First-principles data

gaseous TiH(vinyl)3⁻ (doublet, rearranged, anion of: hydridotrivinyltitanium) was studied in ωB97X-D3(BJ), where its smallest Ti–H separation equals 1.809 Å and its smallest Ti–C separation equals 2.143 Å.